Computed values

monoclinic HfO2 in P21/c, C on O's site next to Ti on Hf's site, charge +1, spin 1/2, on the O site with 3 Hf at a mean 2.08 Å, about C1 symmetry, nucleus: C with 1 O at 1.39 Å, 1 Ti at 1.96 Å and 2 Hf at 2.36 to 2.68 Å, part of the defect and with the most spin; PBEsol on HSE06 geometries (remark: this charge is never the stable one); carbon-13 contact hyperfine coupling: 42.2 MHz; dipolar ¹³C hyperfine coupling constant T (A∥ = a_iso + 2T): 46.4 MHz; site spin magnetisation (Voronoi-cell integration): 0.518 electrons
low-cristobalite SiO2(101) (single-silanol coverage: 4.9 nm⁻²), band of the Hf-O stretch of OH bonded to Hf (mixed with the bend of OH bonded to Hf; the 2nd highest in wavenumber of 3 such; one mode per cell) at the reacting site before the step Hf-O-H* + SiH(NMe2)3 → Hf-O-SiH(NMe2)2* + HNMe2 (earlier: HfCl4 binds at O-H and loses Cl as HCl, then H2O replaces the grafted group's Cl with OH, releasing HCl (three times)), 1.6 nm² cell; r²SCAN+rVV10 (remark: not checked against measurements; less sure, as it couples to atoms that were held); absolute IR intensity A per cell (E-field perpendicular to the surface): 1.0 km/mol
H-passivated Si(100)-2×1 (one H on every dimer atom) after H-to-Br exchange at an areal density of 6.8 nm⁻², recoil ejection of SiBr from the surface, kick along the outward normal to the group SiBr as a whole, which has 3 Si-Si bonds to the surface and whose Si lies 2.10 Å below the highest atom, 1.18 nm² cell at 0 K, one trajectory after a recoil of 16.44 eV; r²SCAN molecular dynamics; vertical displacement of SiBr at 82.05 fs: 3.58 Å; vertical displacement of SiBr at 96.02 fs: 4.07 Å; vertical displacement of SiBr at 110.94 fs: 4.58 Å; vertical displacement of SiBr at 123.7 fs: 5.02 Å; vertical displacement of SiBr at 139.19 fs: 5.54 Å
hexagonal GaN, Be_Ga-Fe_Ga pair, in its lowest form at each charge; HSE06 hybrid DFT (remark: not checked against measurements); algebraically smallest eigenvalue of P_ij, the elastic dipole tensor, in the 0 charge state (positive if the crystal expands): -7.1 eV; intermediate eigenvalue of the elastic dipole tensor in charge state 0 (positive for lattice expansion): -5.6 eV; highest principal component of the elastic dipole tensor, P_max (charge state 0, positive for expansion of the host): -2.2 eV
monoclinic-phase HfO2(001) capacitor with Ti3AlC(001) electrodes, Hf atom (bonded to 5 O at 1.95 to 2.43 Å; 4.1 Å from the defect's centre; 2.7 Å into the monoclinic HfO2(001) from the electrode's outer plane) at a Ti vacancy (in the electrode's outer plane) in a stack; LAK ΔSCF on r²SCAN geometries (remark: atoms' shifts narrowly missed their lab check; one small model of the interface; atoms move off their sites; the stack's own moments are left out; a final state screened by an electron from the metal, up to 1 eV under the poorly screened one; the oxide's binding energies are probably too high); Hf 4f chemical shift with respect to HfF4 vapour (solid's binding energy from the Fermi level, vapour's from the vacuum level): -9.04 eV
clean Rh(111), surface Rh atom (bonded to 9 Rh, and to W of the adsorbate; 0.1 Å above the adsorbate-free surface's top heavy atom) beside reacted WOCl4 (split into Cl2OW (on Rh) and 2 × Cl (on Rh)), coverage 1.01 per nm²; r²SCAN+rVV10 (remark: other products may be lower); minimum Rh–Rh bond length: 2.61 Å; largest bonded Rh–Rh distance: 2.79 Å; Rh–W bond length to the adsorbate: 2.33 Å
H-covered Ge(111), reaction SiH3CH3(g) + H* → SiH2CH3* + H2(g) (exchange with a surface group; the two bonds swap partners) at a surface Ge atom, 1.25 nm² cell; RPBE//r²SCAN+rVV10 (remark: not checked against measurements); transition-state energy relative to the adsorbed state: 2.36 eV; apparent barrier referenced to separated reactants: 2.50 eV; reverse barrier from the adsorbed products: 2.50 eV; maximum uphill energy along the full pathway through desorption, from any state to any later one: 2.50 eV
near-interface Ge vacancy in SiO2/Si0.5Ge0.5(001) (Si0.5Ge0.5 pseudomorphic to Si), 9.0 Å into the Si0.5Ge0.5 from interface 2, at a site bonded to 2 Ge + 2 Si; r2SCAN meta-GGA (remark: one site in one model; a nearby site is lower; a lower state of another sort isn't counted; the defect moves or rebonds away from this site; not converged with the cell's size; the same calculation in HSE06 missed its lab check); effective correlation energy U for defect charge q = -2: 0.56 eV; effective correlation energy U for defect charge q = -3: 0.21 eV